First-principles data

organosilicate glass (SiCOH) with CH3/Si = 1/3 (Si$_{30}$C$_{10}$O$_{55}$H$_{30}$ model), reaction Si-CH3 + CH3OH → Si-OCH3 + CH4 of one molecule with one Si-CH3 bond, pre-reactive complex, single site picked for low TS energy, d(Si–C) = 1.84 Å, attacked Si coordination 3 O + 1 C, leaving C coordination 3 H + 1 Si, angles to the bond at C = 110°, 111°, 112° | r2SCAN+rVV10 (remark: the glass is a bond-switching model) | partial charge of the attacked silicon from Bader analysis 3.15 e | net Bader charge on the departing C -0.82 e | Bader charge on the O atom of the molecule -1.19 e | AIM charge on the hydrogen atom being transferred 0.63 e
vacuum-separated HfO$_{2}$ (112) slab containing 7 cation planes and constructed from the tetragonal structure (space group P42/nmc), pristine surface, indexed using lattice parameters 3.6, 3.6 and 5.2 Å | one-shot HSE06 on r2SCAN+rVV10 orbitals and geometries (remark: not checked against measurements; the k-mesh can miss a band edge) | electron affinity measured from the bulk E$_{C}$ to the mean of the two surface vacuum levels 1.58 eV
an N dangling bond (backed by two Si and one Ga) with added F near the interface of Si3N4 on the polar faces of Al0.25Ga0.75N, 1.1 Å into the amorphous Si3N4 from interface 1, the metal face, (0001), of Al0.25Ga0.75N against Si3N4 | HISS (remark: one site in one model; a lower structure may be missing; the passivant doesn't stay bonded at the defect; the defect moves or rebonds away from this site; a nearby site is lower; a lower state of another sort isn't counted; the same calculation in HSE06 missed its lab check) | thermodynamic charge-state transition energy (0/-1) from the valence band top of Al$_{0.25}$Ga$_{0.75}$N 1.58 eV
scandium trialuminide [Pm$\bar{3}$m], Sc-site vacancy at the (111)-plane antiphase boundary, displacement vector 1/2[1$\bar{1}$0], relative to its bulk site | RPBE on rescaled r2SCAN geometries (VASP) (remark: not checked against measurements) | site energy at 1.2 Å from the fault center with 11 Al and 1 Sc neighbors 0.072 eV | site energy ΔE for 12-fold Al coordination, 3.5 Å from the central plane of the planar defect 0.042 eV